Computed values

According to HSE06 hybrid DFT, C on O's site next to W on Hf's site in monoclinic HfO2 [P21/c] (remark: some electrons of C_O–W_Hf(-4) may be the host's own; C_O–W_Hf can rearrange into a lower defect; some electrons of W_Hf(-3) may be the host's own) has a binding energy E$_{b}$ (n-type limit, E$_{F}$ = E$_{c}$, positive means attraction) of -0.42 eV.